Calculated properties

bilayer of GaSe-type In2SSe (S-In-In-Se from the bottom) on InSe in AbbA CbbC stacking, stacking written from the bottom layer up, anion sites capitalized, lattice mismatch fully accommodated by strain
functional: rev-vdW-DF2
remark: not checked against measurements
dipole potential step (upper vacuum relative to lower vacuum): 161.7 mV
rigid-layer shear mode frequency: 15.2 cm^-1
interlayer breathing mode frequency in the rigid-layer approximation: 23.0 cm^-1

amorphous In-Ga-Zn oxide (In:Ga:Zn = 3:1:1), O atom (bonded to 1 In and 2 Zn; 3.94 Å from the defect) at interstitial H (charge -1; as H on metal; nearest metals Zn at 1.6 Å, In at 2.3 Å, In at 2.6 Å, Zn at 3.7 Å and Ga at 3.7 Å)
functional: LAK on r²SCAN geometries
remark: such values missed their lab check; a learned potential made the glass; usually not the lowest form at this charge; includes a lasting rearrangement of the glass
nuclear quadrupole coupling constant C_Q of ¹⁷O: 3.90 MHz

heavily doped β-Ga2O3 (C2/m) in which Nb occupies 1.67% of the Ga positions (N_Nb = 6.3×10²⁰ cm⁻³), neutral impurity under periodic boundary conditions, site surrounded by 6 O, site-symmetry group m (C_s), cell held at the undoped r2SCAN lattice, without spin-orbit coupling
functional: LAK on r²SCAN geometries
remark: not checked against measurements; dopant states pin the Fermi level, so the carrier count is an estimate
computed mean energy of the majority-spin in-gap impurity band above the valence band maximum: 2.86 eV
computed in-gap impurity band minimum above the VBM (majority spin): 2.86 eV
computed upper edge of the majority-spin impurity band in the gap, measured from the valence band maximum: 2.87 eV
majority-spin in-gap impurity band (IB) filling factor: 100 %
proportion of the impurity-induced majority-spin gap states residing on niobium: 80 %
weight on the first coordination shell of Nb of the majority-spin impurity band (IB) within the bandgap: 9 %

MgZn3Se4 in P-43m, Na on Zn's site, an ordered alloy
functional: DFT-r2SCAN
nearest-neighbour Na–Se distance, charge state 0: 2.68 Å
off-centre displacement of the Na atom at charge 0: 0.12 Å

WN in No. 221, Pd impurity, rich limits from the elemental reference phases or the onset of spontaneous vacancy formation, neglecting secondary compound phases
functional: optB86b-vdW on r²SCAN geometries
remark: not checked against measurements
equilibrium activation energy for diffusion by the interstitial mechanism, relative to its most stable site (W-rich limit): 4.52 eV
equilibrium activation energy for diffusion by the interstitial mechanism, relative to its most stable site (N-rich limit): 5.32 eV

h-BN in No. 194, interstitial H adjacent to a B vacancy, at the measured lattice, charge -2, atom: N with 2 B at 1.38 Å, 1.5 Å from the defect
functional: PBEsol ΔSCF on r²SCAN geometries
remark: such values missed their lab check
N 1s core-level shift (CLS) referenced to the ideal bulk crystal: -4.30 eV

the reaction Sc(cyclo[C(CH2)CHCHCHCH])(MeCp)* → Sc(MeCp)* + cyclo[C(CH2)CHCHCHCH]* on Sc/Si-terminated ScSi(010) (axes c < a < b)
functional: rev-vdW-DF2
remark: this method missed its lab check; DFT didn't follow the whole path
E_TS − E_IS, with the adsorbed reactant as initial state: 1.62 eV

bare a-InGaZnO4 (amorphous InGaZnO4) surface, band of the umbrella of CH3 bonded to Ga (one mode per cell) at the reacting site before the step AlMe2* → AlMe* + Me* (earlier: AlMe3 monomer dissociates at its bond to Me), 1.2 nm² surface cell
functional: r²SCAN+rVV10
remark: such values missed their lab check in r2SCAN+rVV10; one small patch, and a learned potential made the glass
ν̃_harm: 1223 cm^-1
harmonic frequency with H replaced by D: 950 cm^-1

gaseous Ir(OH)2, name: dihydroxoiridium
functional: binary-encounter-Bethe (BEB) theory on G0W0 levels//ωB97X-D3(BJ)
remark: not checked against measurements; a ground state's spin is unsure; spin-contaminated
total ionisation cross section σ_ion for 70 eV electrons: 11.0 Å²
total ionisation cross section σ_ion for 100 eV electrons: 10.9 Å²
total ionisation cross section σ_ion for 200 eV electrons: 8.95 Å²
total ionisation cross section σ_ion for 500 eV electrons: 5.45 Å²
total ionisation cross section σ_ion for 1000 eV electrons: 3.35 Å²

F on O's site in amorphous Ga-Zn oxide (Ga:Zn = 5:1), at an O site originally bonded to Ga at 1.81 Å, Ga at 1.92 Å, Zn at 2.02 Å, Fermi level at the conduction band minimum, against ½F2 and ½O2
functional: HISS
remark: a learned potential made the glass; not checked against measurements; one site in one model; the ion has left its site, so it's more like an interstitial near a neutral vacancy
defect formation energy, q = -1: 0.30 eV

bulk PdCl2 in Pnnm, etch reaction PdCl2(s) + 2 PEt3(g) → PdCl2(PEt3)2(g)
functional: HSE06-D3(BJ)//r²SCAN+rVV10
remark: only r2SCAN+rVV10 has a lab check's verdict
ΔE_rxn per atom removed (overall reaction): -2.32 eV

adsorbed AlH on Al-terminated NiAl(100)
functional: rev-vdW-DF2
remark: this method missed its lab check
formation energy from bulk Al and gaseous H2: -0.77 eV

Ti2AlC in No. 194, phosphorus trapped by the aluminum vacancy, P with 6 Ti and 6 Al neighbors, including Al vacancy formation, chemical potentials from gaseous P2 for P and the pure element for Al
functional: r²SCAN+rVV10 on rescaled r²SCAN geometries
remark: not checked against measurements
E_sol (no ZPE): -1.93 eV
solution energy including r2SCAN zero-point energy: -1.93 eV

Mo/o-Hf0.5Zr0.5O2/Mo stack in short circuit ((001)-oriented Pca2_1 film, (110)-oriented metal), film of 8 cation layers, cation-ordered alloy, lattice-matched bcc Mo, sharp interfaces and one domain, cubic fluorite as the P = 0 reference, first metal plane of the top electrode made of Nb, P down, away from the top interface
functional: r²SCAN+rVV10
remark: not checked against measurements
mid-film out-of-plane polarization as a fraction of the bulk value: 108 %

amorphous ternary oxide containing indium and zinc in a mole ratio of 1 to 5, Zn atom (with a share of the trapped electrons; neighbours O at 1.98, 2.08 and 2.16 Å; nearest metal Zn at 2.58 Å; 1.58 Å from the defect) at an O vacancy with one H 2.2 Å away (charge -1; as H on metal; the missing O was bonded to 4 Zn; the metals nearest to the vacant site are Zn at 1.6 Å, Zn at 1.6 Å, Zn at 1.9 Å, Zn at 2.3 Å and Zn at 3.4 Å)
functional: LAK ΔSCF on r²SCAN geometries
remark: not checked against measurements; a learned potential made the glass; it may ionize in a larger cell; metals trap two of the electrons, and in HSE06 such forms are almost never as stable as charge +1; without the cell's charged background, about 0.2 eV higher per unit of positive charge
zinc 2p core-level binding energy minus its mean value in the film without defects: 0.23 eV

pseudomorphic Al0.25Ga0.75N layer on a GaN(0001) substrate, Ga atom (bonded to 3 N at 1.96 to 2.00 Å; 1.9 Å from the defect's centre; 0.9 Å into the Al0.25Ga0.75N from the interface at the N face (000-1) of GaN) at an N vacancy (charge 0; spin moment 1 μB; 1.6 Å into the Al0.25Ga0.75N from the interface at the N face (000-1) of GaN) in a stack
functional: PBEsol ΔSCF on HSE06 geometries
remark: atoms' shifts narrowly missed their lab check; one small model of the interface; the alloy is an ordered stand-in; the mean of any spin-split line
Ga 2p binding energy shift with respect to the same atom without the defect: -0.30 eV

zircon (ZrSiO4), Al-on-Si substitution, charge +1, spin 1, about C2 symmetry, nucleus: Al with 4 O at 1.68 to 1.79 Å, part of the defect, 1.79 Å from the atom with the most spin
functional: PBEsol on HSE06 geometries
remark: a lower, rearranged state exists; not a gapped ground state in this method; the isotropic part lacks core polarization
isotropic ²⁷Al HFCC: -16.0 MHz
axial part b of the aluminum-27 hyperfine interaction (A∥ = A_iso + 2b): 0.45 MHz

amorphous In-Ga-Zn oxide (In:Ga:Zn = 10:1:1), O atom (bonded to 3 In and 1 Zn; 2.81 Å from the defect) at interstitial H (charge -1; as H on metal; nearest metals Zn at 1.8 Å, In at 1.9 Å, In at 2.9 Å, In at 3.3 Å and In at 3.4 Å)
functional: DFT-r2SCAN
remark: such values missed their lab check; a learned potential made the glass; the structure isn't a minimum in HSE06; usually not the lowest form at this charge
nuclear quadrupole coupling constant C_Q of ¹⁷O: 1.88 MHz
asymmetry η_Q of the quadrupole coupling tensor: 0.47

RuO2 adsorbed on RuAl(110) exposing both Al and Ru atoms
functional: r²SCAN+rVV10//rev-vdW-DF2
remark: the same calculation in rev-vdW-DF2 missed its lab check on binding energies; the slab's lower magnetic state isn't used
G_ads (harmonic), 10 Pa, 200 °C: -4.34 eV
G_ads (harmonic), 10 Pa, 300 °C: -4.05 eV
G_ads (harmonic), 10 Pa, 400 °C: -3.77 eV

amorphous SiO2 with a surface OH concentration of 4.1 per nm², reaction O-H* + O-Sb(NMe2)2* → (O)2Sb(NMe2)* + HNMe2 (later ligand exchange; following O-H* + Sb(NMe2)3 → O-Sb(NMe2)2* + HNMe2; the grafted Sb is bonded to one O of the surface), 1.45 nm² supercell
functional: ωB97M-V//r²SCAN+rVV10
remark: r2SCAN+rVV10 missed its lab check on barriers; may be largely strain; one patch of a glass that a learned potential made
energy barrier: 0.27 eV
reverse barrier from the adsorbed products: 0.27 eV
overall activation energy, largest rise from any state to a later one, with desorption included: 0.83 eV

aqueous Ge–O bond-breaking reaction between H2O and Ge(OH)F2-OSiH3 (a molecular model of the oxide of SiGe), 3 additional explicit water molecules, pure water, associative mechanism
functional: PBE0-D3(BJ)/SMD//B3LYP-D4
remark: this method missed its lab check
free energy of the pre-reaction complex with respect to the isolated reactants at 25 °C: 12.2 kJ mol⁻¹
relative Gibbs energy of intermediate 1 (adduct, 25 °C, separated reactants = 0): -8.4 kJ mol⁻¹
ΔG of TS2 vs. separated reactants (Ge–O formation, 25 °C): 11.0 kJ mol⁻¹
Gibbs free energy change from the separated reactants to the second intermediate, an adduct, at 25 °C: 2.2 kJ mol⁻¹
G_rel of the 3rd intermediate (adduct, T = 25 °C, zero at isolated reactants): 18.8 kJ mol⁻¹
ΔG(INT4) vs. separated reactants (adduct, 25 °C): 17.1 kJ mol⁻¹

Mo((CH3)3CN)2 adsorbed on Mo/Si-terminated tetragonal MoSi2(110)
functional: rev-vdW-DF2
net Bader charge of the adsorbate: -0.85 e
ΔΦ (after minus before adsorption) at one adsorbate per 1.61 nm²: -0.67 eV
highest unscaled harmonic adsorbate frequency ω_max: 3011 cm^-1

amorphous ternary oxide containing indium and gallium in a mole ratio of 3 to 1, In atom (neighbours O at 2.09, 2.10, 2.11, 2.14, 2.19 and 2.63 Å; nearest metal In at 3.22 Å; 3.15 Å from the defect) at interstitial H (charge +1; as a hydroxyl; nearest metals Ga at 2.5 Å, In at 2.5 Å, In at 2.6 Å, In at 2.6 Å and In at 3.1 Å)
functional: HSE06 on r²SCAN geometries
remark: such values missed their lab check, which had only other elements; a learned potential made the glass
¹¹⁵In quadrupole coupling C_Q (eQV_zz/h): 180 MHz
asymmetry η_Q of the quadrupole coupling tensor: 0.25

bare β-Si3N4 (0001) surface, C atom (in CHO; bonded to H and O, and to N of the surface) of reacted HCOOH (split into OH (on Si) and CHO (on N and Si)), adsorbed at a surface density of 0.67 × 10¹⁴ per cm²
functional: HSE06 ΔSCF on r²SCAN+rVV10 geometries
remark: its lab check passed, but had no case like this; the surface is metastable, as it has a lower form; other products may be lower; less sure, as electrons probably drifted into a level that the hole pulls down
E_B(C 1s) (adsorbate-free surface E_vac = 0, calibrated to one experimental line): 294.18 eV